{"compound": "InGaBAs3", "space_group": "Imm2", "method": "revTPSS", "remark": "doubtful: it includes the strain energy of another functional's geometry", "formation energy per atom [eV per atom]": 0.07}
{"compound": "Zr2MoC", "space_group": "P63/mmc", "method": "RPBE", "remark": "doubtful: it includes the strain energy of another functional's geometry", "formation energy per atom [eV per atom]": -0.20}
{"compound": "Cs2GeF6", "space_group": "Fm-3m", "method": "PBEsol", "formation energy per atom [eV per atom]": -2.82}
{"compound": "Ge3C", "space_group": "P-4m2", "method": "PET-OMAD-S (machine-learned potential)", "formation energy per atom [eV per atom]": 0.48}
{"compound": "RuAl", "space_group": "P63/mmc", "method": "PET-OMAD-S (machine-learned potential)", "formation energy per atom [eV per atom]": -0.36, "experimental value": "RuAl (Pm-3m): formation enthalpy -120 kJ/mol"}
{"compound": "Hf2CN", "space_group": "R3m", "method": "PET-OMat-S (machine-learned potential)", "formation energy per atom [eV per atom]": -1.01}
{"compound": "InScN2", "space_group": "P-4m2", "method": "PET-OMAD-S (machine-learned potential)", "formation energy per atom [eV per atom]": -0.86}
{"compound": "NaAsCO", "space_group": "R3m", "method": "PBEsol", "formation energy per atom [eV per atom]": -0.33}
{"compound": "ZrWC2", "space_group": "P-6m2", "method": "PBEsol", "formation energy per atom [eV per atom]": -0.47}
{"compound": "NbZrRuC", "space_group": "P-6m2", "method": "r2SCAN", "formation energy per atom [eV per atom]": -0.49}
{"compound": "AgAl6", "space_group": "R-3", "method": "PET-MAD-S 1.6 (machine-learned potential)", "formation energy per atom [eV per atom]": 0.00}
{"compound": "NbRhCoAl", "space_group": "P4mm", "method": "PBEsol", "formation energy per atom [eV per atom]": -0.57}
{"compound": "HgZnTe2", "space_group": "P3m1", "method": "PBE", "formation energy per atom [eV per atom]": -0.28}
{"compound": "TiNb2N3", "space_group": "P-6m2", "method": "r2SCAN", "formation energy per atom [eV per atom]": -1.42}
{"compound": "TaTiGe2Si2", "space_group": "F222", "method": "PET-MAD-S 1.6 (machine-learned potential)", "formation energy per atom [eV per atom]": -0.39}
{"compound": "NbRuNiAl", "space_group": "P4mm", "method": "PBEsol", "formation energy per atom [eV per atom]": -0.41}
{"compound": "VZrTi2N2", "space_group": "Amm2", "method": "r2SCAN", "formation energy per atom [eV per atom]": -1.26}
{"compound": "YLiGe", "space_group": "P63mc", "method": "PBEsol", "formation energy per atom [eV per atom]": -0.74}
{"compound": "B2AsBi", "space_group": "P-4m2", "method": "PET-MAD-S 1.6 (machine-learned potential)", "formation energy per atom [eV per atom]": 0.44}
{"compound": "WSi3C4", "space_group": "P3m1", "method": "PBEsol", "formation energy per atom [eV per atom]": 0.02}
{"compound": "LaYNb2O8", "space_group": "C2", "method": "PBE", "remark": "doubtful: it includes the strain energy of another functional's geometry", "formation energy per atom [eV per atom]": -3.13}
{"compound": "Co2RhAl3", "space_group": "P-3m1", "method": "PBEsol", "formation energy per atom [eV per atom]": -0.76}
{"compound": "chalcopyrite CdGeP2", "space_group": "I-42d", "method": "PBE", "remark": "doubtful: it includes the strain energy of another functional's geometry", "formation energy per atom [eV per atom]": -0.10, "experimental value": "formation enthalpy -97.2 kJ/mol"}
{"compound": "ScGaAl2N4", "space_group": "P4mm", "method": "MS2", "formation energy per atom [eV per atom]": -1.12}